- Ge4 Se3 Te1 in Pm, #6, uniaxial [010] strain of +1.6%, laterally clamped: DFT-HSE06 theoretical E_g^dir 1.229 eV